Computed values

* polar orthorhombic (Pca21) ZrO2 with In on 6.25% of the cation sites and Nb on 6.25% of the cation sites, 0 GPa, Zr28In2Nb2O64 quasirandom supercell, single configuration, single domain, 1-axis on the long axis, 3-axis on the polarization vector as defined from cubic fluorite: HSE06 (remark: not checked against measurements) piezoelectric stress coefficient e33 -1.54 C m⁻², piezoelectric stress coefficient e31 -2.63 C m⁻², piezoelectric stress coefficient e32 -1.91 C m⁻², piezoelectric stress coefficient e15 -0.39 C m⁻², piezoelectric stress coefficient e24 0.66 C m⁻²
* Si0.5Ge0.5(100)-(2×1) with one H per dimer atom, after taking up 4.9 HCl per nm², surface unit cell of 1.23 nm²: r2SCAN+rVV10 (remark: a rebuilt layer, which a real surface needn't reach; one random arrangement of the alloy) mean net atomic charge (Bader) of added Cl with 1 Si neighbors -0.77 e, average Cl-Si distance for added Cl with 1 bonded Si neighbors 2.052 Å
* AlMe3 adsorbed on β-Si3N4(0001) with 6.0 Cl and 6.0 NH per nm², coverage 0.67 per nm², reacted: split into AlC2H6Cl (with Cl from the surface, unbound) and CH3 (on Si), 1 Al-C bond opened: RPBE-D3//r2SCAN+rVV10 (remark: not checked against measurements; counts from the monomer, though the vapour can be largely dimers; other products may be lower) reactive adsorption energy relative to the gas-phase molecule (negative = exothermic) -1.20 eV
* W(110) (clean surface), reaction HfCl4 → HfCl3* + Cl* at a full inhibitor layer of ethanol (bound by EtOH → C2H5O* + ½ H2; 6.7 per nm²), supercell area 1.48 nm², p_gas = 10 Pa: transition-state theory on optB88-vdW//r2SCAN+rVV10 (remark: not checked against measurements; a product has no bond to the surface, and might desorb; from a constrained structure, not a true saddle; includes a rearrangement of the surface; the inhibitors move aside, over an unknown barrier; the top may be a constrained point on the way into the layer; with estimated vibrations) log10 of the back-reaction rate constant in s⁻¹ at 250 °C -6.7
* zinc-blende CdS (space group F-43m), interstitial Mg: r2SCAN with HSE06 band edges + a hydrogenic model with r2SCAN's band mass (remark: a lower state may be missing) (2+/+) thermodynamic transition level above the valence band edge 2.00 eV, (2+/+) thermodynamic transition level below the conduction band edge 0.11 eV, (+/0) thermodynamic transition level above the valence band edge 2.08 eV, (+/0) thermodynamic transition level below the conduction band edge 0.03 eV
* quartz (SiO2) (space group #154), fluorine at the oxygen position, total spin moment of 1 μB in the 0 charge state and 0 μB in the -1 charge state, with a metastable structure in the -1 charge state: r2SCAN (remark: one charge is never the lowest (negative U); such barriers missed their lab check, and real ones can be far lower) electron capture barrier Eb (classical, CCD, initial charge state q = 0) 0.00 eV, electron capture barrier from Marcus theory (initial charge state 0) 0.00 eV, nonradiative hole capture barrier in the Marcus approximation, charge state -1 before capture 2.23 eV
* HfZrO4 (space group #7), vacant hafnium site complexed with a vacant oxygen site, polar orthorhombic phase, Hf and Zr in alternate (001) planes, charge -3, spin 1/2, on the O site with 2 Hf and 1 Zr at a mean 2.11 Å, about C1 symmetry, nucleus: O with 2 Hf at 2.05 to 2.25 Å and 2 Zr at 2.15 to 2.27 Å, 5.44 Å from the atom with the most spin: HSE06 smallest-magnitude principal value of the ¹⁷O hyperfine tensor -10.4 MHz, ¹⁷O HFC principal value Aii (second largest in magnitude) -10.5 MHz, ¹⁷O principal hyperfine coupling constant (largest in magnitude) -14.9 MHz, A_iso^core(¹⁷O) 0.93 MHz
* Ta2N (space group #162), H bound to the Ta vacancy, H with 3 Ta and 1 N neighbors: r2SCAN (remark: rough, from a coarse k-mesh) V_rel -3.5 Å3